First-principles data

BN (space group F-43m), C on B's site next to C on B's site, charge 0
functional: DFT-r2SCAN
net atomic charge from Bader analysis for one B atom 3.8 Å from the center of the defect: 2.20 e